trigonal ordered Sn0.0625Ge0.5625Si0.375 (P3m1, No. 156), +2.4% biaxial strain in (0001), no Poisson relaxation by GGA-PBE => energy relative to the unstrained cell 13.63 meV/atom, mean in-plane stress, positive in tension 3.754 GPa
cubic Mg-Y-Au-Pb compound MgYAuPb (F-43m, No. 216), under biaxial strain of -1% in the (001) plane by SevenNet-0 (machine-learned potential) => energy relative to the unstrained cell 0.124 meV/atom, mean in-plane stress, positive in tension -0.068 GPa